First-principles data

Within HSE06 ΔSCF on r2SCAN+rVV10 geometries, an O atom (bonded to H and O) of intact adsorbed H2O2 on clean Si(100)-p(2×2) with buckled dimers (surface coverage 0.85 nm⁻²) (remark: not checked against measurements; at best metastable, as a reacted form is lower; less sure, as electrons probably drifted into a level that the hole pulls down) is found to have a ΔBE(O 1s) vs. O bonded to H and O in H2O2(g) of -2.99 eV.
Within LAK ΔSCF on r2SCAN geometries, an O atom (neighbours Ga at 1.79 Å (which has 3 O), In at 2.14 Å (5 O), In at 2.25 Å (6 O); 1.99 Å from the defect) at an O vacancy (charge +2; the missing O was bonded to 1 In and 2 Ga; nearest metals Ga at 2.2 Å, In at 2.5 Å, Ga at 2.7 Å, Ga at 3.2 Å and In at 3.7 Å) in amorphous InGaZnO4 (cooled at 3 K/ps) (remark: not checked against measurements; a learned potential made the glass; includes a lasting rearrangement of the glass; without the cell's charged background, about 0.2 eV higher per unit of positive charge) is found to have a XPS chemical shift ΔE_b of the O 1s level relative to its mean in the defect-free film of 0.45 eV.